Simulation summary

Task: estimate the r2SCAN+rVV10 result for Ce-doped tetragonal HfO₂ (P42/nmc) with 12.5% of the cation sites substituted (Hf₂₈Ce₄O₆₄ SQS supercell, one configuration, matched to the polar phase's (001) plane at +2% biaxial strain, own lowest-energy orientation) (remark: the tetragonal cell is distorted, and is tetragonal only on average).
Answer: average effective coordination number of Ce 6.5, average bond length of Ce 2.254 angstrom, average effective coordination number of Hf 6.5, average bond length of Hf 2.124 angstrom, average effective coordination number of O 3.3 and average bond length of O 2.138 angstrom

Task: estimate the RPBE//rev-vdW-DF2 result for Ru(cyclo[CH₂CHCHCHCHCH])/Ru(101̄1) (remark: the same calculation in rev-vdW-DF2 missed its lab check).
Answer: E_form (ref. Ru(s), CH₄(g), H₂(g)) 7.07 eV

Task: estimate the r2SCAN+rVV10 result for a single Rh adatom at a B-type step on Rh(111) with 50% Ag in the edge row, at every other site (remark: the adatom is metastable, as it's lower once it enters or rearranges the surface; the slab's magnetism may be an artefact; the added element's arrangement is assumed).
Answer: energy at the lower step edge relative to the terrace -0.832 eV

Q: What does r2SCAN give for an O atom (bonded to 2 In and 1 Zn at 1.89 to 2.12 Å) in amorphous 2:2:1 indium-gallium-zinc oxide (defect-free quenched configuration #3) (remark: such values missed their lab check; a learned potential made the glass)?
A: The ¹⁷O quadrupole coupling C_Q (eQV_zz/h) is 5.00 MHz and the η (EFG) is 0.42.

Task: estimate the r2SCAN-D4//ωB97X-D3(BJ) result for Br-atom loss on electron ionization of gaseous MoCl₄Br (products: MoCl₄⁺ + Br + 2 e⁻) (remark: not checked against measurements).
Answer: thermochemical threshold at 0 K 10.12 eV

Q: What does r2SCAN give for an O atom (bonded to 3 In and 1 Ga; 2.54 Å from the defect) at interstitial H (charge -1; as H on metal; nearest metals Ga at 1.6 Å, In at 2.1 Å, Ga at 2.9 Å, Ga at 3.3 Å and Ga at 3.7 Å) in amorphous 2:1:1 indium-gallium-zinc oxide (remark: such values missed their lab check; a learned potential made the glass; usually not the lowest form at this charge; includes a lasting rearrangement of the glass)?
A: The ¹⁷O quadrupole coupling C_Q (eQV_zz/h) is 4.04 MHz and the η (EFG) is 0.67.

Q: What does r2SCAN+rVV10 give for one Hf atom on free-standing graphene with a four-atom hole (one C and its three neighbours) (where it lands) (remark: this method missed its lab check)?
A: The absolute out-of-plane displacement from the sheet mid-plane is 0.23 angstrom.

Task: estimate the PBEsol result for Hf-substituted perovskite SrTiO₃ (1 Hf on Ti sites per 4 formula units) ((001) film, +1% biaxial strain, space group P1, pseudocubic axes with a ≤ b, single domain, T = 0 K, constant strain) (remark: the same calculation in r2SCAN+rVV10 missed its lab check; for one orientation of the dopants; seems to include a switch that may be irreversible; the cell is polar, so this may be a frozen ferroelectric's response; r2SCAN+rVV10 missed a lab check of how strain shifts anatase's soft mode; omits the quantum motion that keeps real SrTiO3 non-polar).
Answer: out-of-plane induced polarization at 1 MV/cm (softer sense) 27.55 μC/cm² and stored energy density U (E = 1 MV/cm, out of plane, softer polarity) 10.81 J/cm³

Q: What does r2SCAN+rVV10//rev-vdW-DF2 give for the reaction Ti(NH3)Cp2* → TiCp2* + NH3* on N/Ti-terminated TiN(100) (remark: this method puts whole depositions too far uphill)?
A: The energy of reaction with all species adsorbed separately is -0.08 eV.

Task: estimate the r2SCAN result for an O atom (bonded to 2 Ga and 1 Zn; 3.80 Å from the defect) at an O vacancy (charge +2; the missing O was bonded to 1 Ga and 2 Zn; nearest metals Zn at 2.4 Å, Zn at 2.6 Å, Ga at 2.8 Å, Ga at 3.4 Å and Ga at 3.4 Å) in amorphous In-Ga-Zn oxide (In:Ga:Zn = 1:3:2) (remark: not checked against measurements; a learned potential made the glass; without the cell's charged background, about 0.2 eV higher per unit of positive charge; with the core hole its sign may differ).
Answer: initial-state O 1s core-level shift (CLS) from the mean O binding energy in the defect-free film 0.15 eV and ΔEB(O 1s, initial state) with respect to the same site in the defect-free cell 0.25 eV

Task: estimate the r2SCAN+rVV10//rev-vdW-DF2 result for CH₃NHCH₂ on Si-terminated CoSi₂(111) (remark: the same calculation in rev-vdW-DF2 missed its lab check).
Answer: formation energy E_f with respect to gaseous CH₄, NH₃ and H₂ 1.41 eV

Task: estimate the scalar-relativistic ωB97M-V result for an isolated pair of neutral V and Ta atoms (lowest electronic state found, head-on collision, by centre-of-mass energy) (remark: not checked against measurements).
Answer: internuclear separation at closest approach for E = 300 eV 0.833 angstrom, internuclear separation at closest approach for E = 1000 eV 0.622 angstrom and internuclear separation at closest approach for E = 3000 eV 0.4474 angstrom

Task: estimate the HSE06-D3(BJ)//r2SCAN+rVV10 result for the etch step (*Si)(*SiF)2SiF + H(g) → (*SiF)2SiHF + *Si• (H• breaking the Si-Si back bond) on (110)-oriented silicon in which every top surface atom carries one F atom (1.25 nm² surface cell) (remark: its k-points omit Γ, so the gap may be too wide).
Answer: computed initial thin-slab band gap including surface states 2.43 eV, highest occupied level of the slab relative to the vacuum level before reaction -7.38 eV, pre-reaction lowest unoccupied energy level of the slab with respect to vacuum -4.95 eV and computed electronic band gap of the product-adsorbed thin slab, with surface states included 1.48 eV

Task: estimate the RPBE//rev-vdW-DF2 result for the reaction Al(CH3CH(CH2)CH3)2(CH2CHCH2)* → Al(CH3CH(CH2)CH3)2* + CH2CHCH2* on Al/Ni-terminated NiAl(110).
Answer: ETS − E(gas-phase reactant) 0.40 eV

Q: What does DD-r2SCAN give for Mg substituting for Si in α-quartz silicon dioxide (No. 154) (spin magnetic moments of 0 and 1 μB in charge states 0 and -1, respectively) (remark: it has rearranged away from the named sites)?
A: The configuration coordinate displacement ΔQ for the 0/-1 transition is 13.73 amu^½ Å and the largest shift in atomic position between the relaxed 0 and -1 charge states is 1.39 angstrom.

Q: What does transition-state theory on r2SCAN+rVV10 give for the reaction SiMe3Cl → C3H8ClSi* + H* (by C-H scission; SiMe3Cl = chlorotrimethylsilane) on clean copper (111) surface (0.88 nm² supercell, gas pressure 10 Pa) (remark: this method missed its lab check on sticking probabilities; assumes that the H is carried off)?
A: The log10 of the net rate per site in s⁻¹ at 150 °C, for this reaction in the absence of competing ones is -7.7, the log10 of the net rate per site in s⁻¹ at 250 °C, for this reaction in the absence of competing ones is -6.1, the log10 of the net rate per site in s⁻¹ at 350 °C, for this reaction in the absence of competing ones is -5.0 and the log10 of the net rate per site in s⁻¹ at 450 °C, for this reaction in the absence of competing ones is -4.2.

Q: What does HSE06 + transition-state theory with a kT/h prefactor give for an AsGaIn≡As• centre near the interface of Al₂O₃ on As-terminated In₀.₅Ga₀.₅As(001) (1.3 Å into the In0.5Ga0.5As from interface 1, the upper As-terminated (001) face of In0.5Ga0.5As against Al2O3, total charge 0, reaction: As• + H2O → As-OH + H) (remark: one path at one site in one model; the released atom ends up bonded, not free; an end point may not be fully relaxed; may include a change elsewhere in the stack; more than one step, with one saddle converged; not checked against measurements)?
A: The common logarithm of the zero-point-corrected back-reaction rate in s⁻¹ at 125 °C is 5.0 and the common logarithm of the zero-point-corrected back-reaction rate in s⁻¹ at 400 °C is 8.5.

Q: What does optB88-vdW//rev-vdW-DF2 give for cyclo[CH2CH2CH2CHCH] adsorbed on Si-terminated ZrSi2(021) (axes c < a < b) (remark: the same calculation in rev-vdW-DF2 missed its lab check on binding energies)?
A: The Gibbs free energy change on adsorption (harmonic) at 200 °C and 10 Pa is 0.08 eV, the Gibbs free energy change on adsorption (harmonic) at 300 °C and 10 Pa is 0.37 eV and the Gibbs free energy change on adsorption (harmonic) at 400 °C and 10 Pa is 0.65 eV.

Q: What does PBEsol give for Ir-doped Mo(110) with 0.25 ML Ir substituted in the surface layer (remark: the added element's arrangement is assumed)?
A: The vacuum work function is 4.71 eV.

Q: What does LC-ωPBE-D3(BJ)/SMD//B3LYP-D4 give for the SiF₃-NHSiH₃ + HF reaction in water (Si–N bond breaking, silicon nitride cluster model) (3 extra explicit H2O, [etchant] = 1 M, associative pathway) (remark: this method missed its lab check; ωB97M-V's Si-N barriers are far below those from measured etch rates)?
A: The free energy of activation ΔG_act (25 °C, max. rise from reactants or any prior minimum) is 47.4 kJ/mol and the log10 of the Eyring rate constant per bond (s⁻¹) at 25 °C and 1 M etchant is 4.5.

Q: What does transition-state theory on HSE06-D3(BJ)//r2SCAN+rVV10 give for the reaction [C4H9S]* + MoO2Cl2 → Cl* + [C4H9S]MoO2Cl at a full inhibitor layer of butanethiol (bound by BuSH + OH* → C4H9S* + H2O; 5.2 per nm²) on amorphous InGaZnO₄ with 6.9 OH/nm² (1.16 nm² supercell, gas pressure 10 Pa) (remark: not checked against measurements; one patch of a glass that a learned potential made; the slab has a lower form; with estimated vibrations)?
A: The −kB d ln k_des/d(1/T) of the gaseous product at 400 °C is 0.84 eV and the lg(k_des/s⁻¹) for gaseous product desorption, T = 400 °C is 12.3.

Task: estimate the scalar-relativistic CCSD(T) result for an isolated pair of neutral Ti and Cr atoms (lowest electronic state found, relative to the separate atoms) (remark: not checked against measurements).
Answer: interatomic potential energy U(r) at r = 0.25 Å 6178.7 eV, interatomic potential energy U(r) at r = 0.3 Å 3977.5 eV, interatomic potential energy U(r) at r = 0.35 Å 2659.0 eV, interatomic potential energy U(r) at r = 0.4 Å 1852.9 eV, interatomic potential energy U(r) at r = 0.45 Å 1343.1 eV and interatomic potential energy U(r) at r = 0.5 Å 1001.7 eV

Task: estimate the LDA result for a parallel-oriented BN bilayer during a lateral shift of its top layer from Ab Bc to Ab Ca stacking (out-of-plane pressure of 4 GPa, stacking labeled bottom to top, anions in uppercase) (remark: not checked against measurements).
Answer: lattice parameter fixed to that of the isolated monolayer 2.489 angstrom, change in the electrostatic potential discontinuity, top-side minus bottom-side vacuum -552.6 mV, switchable 2D polarisation (half the magnitude of the change in vertical dipole per unit area) 2.447 pC/m, sliding activation barrier Ea 10.18 meV per unit cell, area-normalized sliding barrier 1.896 meV/Å^2 and maximum interlayer shear stress 656 MPa

Task: estimate the rev-vdW-DF2 result for the Al/Co-terminated CoAl(110) surface with adsorbed Co(CH₃C(O)CHC(CH₂)O).
Answer: length of the C–H bond in the adsorbed state 1.17 angstrom, maximum C–C bond distance in the adsorbate 1.50 angstrom, r_max(C–O), adsorbate-internal bonds 1.32 angstrom and length of the Co–O bond in the adsorbed state 1.83 angstrom

Task: estimate the DD-r2SCAN result for a complex of a single vacancy and Ge at a substitutional site in cubic diamond (carbon) (spin magnetic moments of 1 and 2 μB in charge states +1 and 0, respectively) (remark: such values missed their lab check).
Answer: vertical photoluminescence energy for electron capture at charge +1 5.08 eV, vertical absorption energy for exciting an electron from the defect at charge 0 to the conduction band 5.21 eV, vertical transition energy for radiative hole capture, initial charge state 0 0.37 eV and E_abs for hole photoemission to the valence band from q = +1 (vertical) 0.50 eV

Q: What does PBE0-D3(BJ) give for the gas-phase reaction In(OMe)3 + NH3 → In(NH2)(OMe)2 + MeOH?
A: The magnitude of the imaginary frequency at the transition state is 1053 cm⁻¹, the RTS(N-H) for bond breaking is 1.324 angstrom, the RTS(In-O) for bond breaking is 2.190 angstrom, the forming O-H bond length in the transition state is 1.193 angstrom and the forming In-N bond length in the transition state is 2.159 angstrom.

Q: What does rev-vdW-DF2//r2SCAN+rVV10 give for a full inhibitor layer of (dimethylamino)trimethylsilane (bound by SiMe3(NMe2) → SiC3H9* + C2H6N*) on bare C54-TiSi2(001) (1.57 nm² cell, 1.3 molecules per nm²) (remark: r2SCAN+rVV10 missed its lab check on layers' densities and losses; its electronic state is in doubt; the slab has a lower form)?
A: The mean reaction energy per molecule is -1.26 eV and the ΔE for re-adding the most weakly bound molecule to the layer is -1.30 eV.

Task: estimate the B2GP-PLYP-D3(BJ)//ωB97X-D3(BJ) result for the gas-phase dissociative ionization e⁻ + Si2H5(NiPr2) → SiH3SiHN(CH(CH3)2)2 + H⁺ + 2 e⁻ (parent molecule: (diisopropylamino)disilane) (remark: not checked against measurements).
Answer: thermochemical threshold at 0 K 17.10 eV

Task: estimate the r2SCAN + transition-state theory result for interstitial H in amorphous In-Zn oxide (In:Zn = 1:2) (156-atom sample no. 6) (remark: a learned potential made the glass; the activation energy is too high, to judge by measurements).
Answer: diffusion activation energy of the defect (charge state +1, 100–400 °C) 1.17 eV and lg(D0 / cm² s⁻¹), charge state +1, Arrhenius fit over 100–400 °C -0.8

Task: estimate the DD-PBE0 result for interstitial O in amorphous In-Ga-Zn oxide (In:Ga:Zn = 3:2:1) (at a site where it rests at charge 0 as a peroxide ion, with O bonded to In at 2.13 Å, In at 2.27 Å, and O bonded to In at 2.23 Å, In at 2.25 Å, In at 2.34 Å, Fermi level at the conduction band minimum, against ½O2) (remark: a learned potential made the glass; not checked against measurements, and a related check on crystals missed; one site in one model).
Answer: formation energy at charge 0 1.13 eV and formation energy at charge -2 -1.60 eV

Task: estimate the r2SCAN+rVV10 result for wz-Al₀.₇₅Sc₀.₂₅N alloyed with As at an anion fraction of 8.33% (zero stress, single Al₃₆Sc₁₂N₄₄As₄ SQS, monodomain state).
Answer: clamped-ion e33 -0.45 C m⁻², relaxed-ion minus clamped-ion piezoelectric constant e33 2.66 C m⁻² and clamped-ion component C33 of the elastic tensor 375 GPa

Task: estimate the r2SCAN + T-matrix and Boltzmann transport result for Sb on As's site in zinc-blende AlAs (F-43m) (neutral, 1e20 defects/cm³) (remark: this method missed its lab check).
Answer: lattice thermal conductivity at 300 K with defect scattering from the mass difference only 59.3 W/(m K) and κ_lat at 300 K with the defect modeled as a pure force-constant perturbation 81.6 W/(m K)